First-principles data

tetragonal RbKNa2Se2 (P4mm) was studied in DFT (r2SCAN) (remark: without LO-TO splitting), where its highest optical phonon frequency at Γ equals 205 1/cm.
rhombohedral Pb3SnS4 (R-3m) ((0001) plane strained biaxially by +1.2%) was studied in DFT (r2SCAN) (remark: without LO-TO splitting), where its highest optical phonon frequency at Γ equals 233 1/cm.